DFT results

compound & symmetry & method & result \\
\hline
MnSbO2At & P21/m & r2SCAN+rVV10 & Mn 3d orbital occupancy per atom 5.3; Mn 3d-band center vs. VBM (occupied states) -2.71 eV; Sb 5s orbital occupancy per atom 1.6; Sb 5s-band center vs. VBM (occupied states) -7.84 eV; Sb 5p orbital occupancy per atom 1.6; Sb 5p-band center vs. VBM (occupied states) -5.10 eV \\
tetragonal Y4IrAu3 & P4/mmm & DFT-r2SCAN & Y 4d orbital occupancy per atom 2.1; occupied Y 4d band center relative to the Fermi level -2.69 eV; Ir 5d orbital occupancy per atom 8.1; occupied Ir 5d band center relative to the Fermi level -2.46 eV; Au 5d orbital occupancy per atom 9.6; occupied Au 5d band center relative to the Fermi level -5.11 eV \\
Hf3ZrAl8 & R3m & DFT-r2SCAN & Hf 5d orbital occupancy per atom 3.2; occupied Hf 5d band center relative to the Fermi level -2.00 eV; Zr 4d orbital occupancy per atom 3.2; occupied Zr 4d band center relative to the Fermi level -1.86 eV; Al 3p orbital occupancy per atom 2.3; occupied Al 3p band center relative to the Fermi level -4.02 eV \\
cubic Rb4BiPa3O12 & Im-3m & DFT-r2SCAN & Rb 4p orbital occupancy per atom 5.9; Rb 4p-band center vs. VBM (occupied states) -8.60 eV; Bi 6s orbital occupancy per atom 1.1; Bi 6s-band center vs. VBM (occupied states) -8.26 eV; Bi 6p orbital occupancy per atom 1.1; Bi 6p-band center vs. VBM (occupied states) -3.48 eV \\
tetragonal YCuOS & P4/nmm & DFT-r2SCAN & S 3p orbital occupancy per atom 4.9; S 3p-band center vs. VBM (occupied states) -3.91 eV \\
tetragonal Ba2YUO6 & I4/m & r2SCAN+U & U 5f orbital occupancy per atom 2.6; U 5f-band center vs. VBM (occupied states) -1.61 eV; O 2p orbital occupancy per atom 4.9; O 2p-band center vs. VBM (occupied states) -2.82 eV \\
rhombohedral Fr6PoO6 & R-3 & r2SCAN+rVV10 & Po 6p orbital occupancy per atom 1.4; Po 6p-band center vs. VBM (occupied states) -3.61 eV; O 2p orbital occupancy per atom 5.2; O 2p-band center vs. VBM (occupied states) -1.01 eV \\
Gd2ThMg & P4/mmm & DFT-r2SCAN & Gd 5d orbital occupancy per atom 2.3; occupied Gd 5d band center relative to the Fermi level -1.21 eV; Gd 4f orbital occupancy per atom 7.0; occupied Gd 4f band center relative to the Fermi level -5.41 eV; Th 6d orbital occupancy per atom 3.1; occupied Th 6d band center relative to the Fermi level -1.29 eV \\
orthorhombic Y2Fe2Rh2IrB4 & Fmmm & DFT-r2SCAN & Ir 5d orbital occupancy per atom 7.8; occupied Ir 5d band center relative to the Fermi level -3.49 eV; B 2p orbital occupancy per atom 2.5; occupied B 2p band center relative to the Fermi level -3.65 eV \\
orthorhombic La2CoN3 & Immm & DFT-r2SCAN & N 2p orbital occupancy per atom 4.0; occupied N 2p band center relative to the Fermi level -2.61 eV \\
ScAs3O9 & Cc & DFT-r2SCAN & Sc 3d orbital occupancy per atom 1.1; Sc 3d-band center vs. VBM (occupied states) -2.69 eV; As 4s orbital occupancy per atom 0.5; As 4s-band center vs. VBM (occupied states) -8.69 eV; As 4p orbital occupancy per atom 1.2; As 4p-band center vs. VBM (occupied states) -4.73 eV \\
monoclinic Y4SiBiSe2 & P2/m & r2SCAN+rVV10 & Y 4d orbital occupancy per atom 2.0; Si 3p orbital occupancy per atom 3.3; occupied Si 3p band center relative to the Fermi level -1.89 eV; Bi 6s orbital occupancy per atom 1.5; occupied Bi 6s band center relative to the Fermi level -11.39 eV; Bi 6p orbital occupancy per atom 3.8 \\
tetragonal LaCu4Zn8 & I4/mmm & DFT-r2SCAN & La 5d orbital occupancy per atom 3.3; occupied La 5d band center relative to the Fermi level -2.12 eV; La 4f orbital occupancy per atom 0.2; occupied La 4f band center relative to the Fermi level -2.08 eV; Cu 3d orbital occupancy per atom 9.8; occupied Cu 3d band center relative to the Fermi level -3.23 eV \\
tetragonal MnAu4 & I4/m & DFT-r2SCAN & Mn 3d orbital occupancy per atom 5.5; occupied Mn 3d band center relative to the Fermi level -3.43 eV; Au 5d orbital occupancy per atom 9.7; occupied Au 5d band center relative to the Fermi level -4.59 eV \\
LaMnC2 & Cc & DFT-r2SCAN & La 5d orbital occupancy per atom 2.0; occupied La 5d band center relative to the Fermi level -3.39 eV; La 4f orbital occupancy per atom 0.2; occupied La 4f band center relative to the Fermi level -2.15 eV; Mn 3d orbital occupancy per atom 5.5; occupied Mn 3d band center relative to the Fermi level -2.81 eV \\
tetragonal Ca2InBiN & P4/mmm & DFT-r2SCAN & Bi 6p orbital occupancy per atom 4.3; occupied Bi 6p band center relative to the Fermi level -2.50 eV; N 2p orbital occupancy per atom 4.5; occupied N 2p band center relative to the Fermi level -2.93 eV \\
cubic Cu2PdIn & F-43m & DFT-r2SCAN & Cu 3d orbital occupancy per atom 9.8; occupied Cu 3d band center relative to the Fermi level -2.90 eV; Pd 4d orbital occupancy per atom 9.4; occupied Pd 4d band center relative to the Fermi level -3.33 eV; In 5s orbital occupancy per atom 1.2; occupied In 5s band center relative to the Fermi level -6.57 eV \\
CaNiRhP2 & I4/mmm & DFT-r2SCAN & Ni 3d orbital occupancy per atom 8.8; occupied Ni 3d band center relative to the Fermi level -2.79 eV; Rh 4d orbital occupancy per atom 8.3; occupied Rh 4d band center relative to the Fermi level -2.89 eV; P 3p orbital occupancy per atom 3.9; occupied P 3p band center relative to the Fermi level -4.42 eV \\
Zr3PdIn4 & P4/mmm & DFT-r2SCAN & In 5p orbital occupancy per atom 2.2; occupied In 5p band center relative to the Fermi level -3.01 eV \\
monoclinic Ag5GeO4 & P2_1/c & DFT-r2SCAN & O 2p orbital occupancy per atom 5.1; O 2p-band center vs. VBM (occupied states) -3.33 eV \\
rhombohedral La2PdAl & R3m & DFT-r2SCAN & Al 3p orbital occupancy per atom 2.1; occupied Al 3p band center relative to the Fermi level -1.87 eV \\
LaFe6Si6 & P6/mmm & DFT-r2SCAN & Si 3p orbital occupancy per atom 2.9; occupied Si 3p band center relative to the Fermi level -4.11 eV \\
BaRh2AsP & I4mm & DFT-r2SCAN & As 4p orbital occupancy per atom 3.8; occupied As 4p band center relative to the Fermi level -4.14 eV; P 3p orbital occupancy per atom 3.7; occupied P 3p band center relative to the Fermi level -4.60 eV \\
monoclinic ordered RhGe0.75Si0.25 & Pm & DFT-r2SCAN & Si 3p orbital occupancy per atom 2.6; occupied Si 3p band center relative to the Fermi level -3.94 eV \\
Gd3UO4Cl4 & Pmm2 & r2SCAN+U & Gd 5d orbital occupancy per atom 1.2; Gd 5d-band center vs. VBM (occupied states) -5.77 eV; Gd 4f orbital occupancy per atom 7.1; Gd 4f-band center vs. VBM (occupied states) -5.99 eV; U 6d orbital occupancy per atom 1.2; U 6d-band center vs. VBM (occupied states) -5.89 eV \\
PbIn2Br4 & C2/m & r2SCAN+rVV10 & Pb 6s orbital occupancy per atom 2.0; Pb 6s-band center vs. VBM (occupied states) -7.61 eV; Pb 6p orbital occupancy per atom 1.4; In 5s orbital occupancy per atom 1.8; In 5s-band center vs. VBM (occupied states) -2.98 eV; In 5p orbital occupancy per atom 0.9 \\
tetragonal Y4Mg3Rh & P4/mmm & DFT-r2SCAN & Y 4d orbital occupancy per atom 2.3; occupied Y 4d band center relative to the Fermi level -1.38 eV; Rh 4d orbital occupancy per atom 8.4; occupied Rh 4d band center relative to the Fermi level -2.35 eV \\
rhombohedral BaRh2Zn & R3m & DFT-r2SCAN & Ba 5p orbital occupancy per atom 6.0; occupied Ba 5p band center relative to the Fermi level -13.70 eV; Rh 4d orbital occupancy per atom 8.6; occupied Rh 4d band center relative to the Fermi level -2.20 eV; Zn 3d orbital occupancy per atom 10; occupied Zn 3d band center relative to the Fermi level -7.25 eV \\
hexagonal MnRhGe & P-62m & DFT-r2SCAN & Ge 4p orbital occupancy per atom 3.1; occupied Ge 4p band center relative to the Fermi level -4.06 eV \\
orthorhombic NiRuIr & Imm2 & DFT-r2SCAN & Ni 3d orbital occupancy per atom 8.8; occupied Ni 3d band center relative to the Fermi level -2.02 eV; Ru 4d orbital occupancy per atom 7.2; occupied Ru 4d band center relative to the Fermi level -3.42 eV; Ir 5d orbital occupancy per atom 7.8; occupied Ir 5d band center relative to the Fermi level -4.00 eV \\
Tl4V2O7 & P-3m1 & DFT-r2SCAN & Tl 6s orbital occupancy per atom 1.7; Tl 6s-band center vs. VBM (occupied states) -3.05 eV; Tl 6p orbital occupancy per atom 0.6; Tl 6p-band center vs. VBM (occupied states) -3.01 eV; V 3d orbital occupancy per atom 3.0; V 3d-band center vs. VBM (occupied states) -3.55 eV \\
NbVGe4 & C2/m & DFT-r2SCAN & Ge 4p orbital occupancy per atom 2.7; occupied Ge 4p band center relative to the Fermi level -3.58 eV \\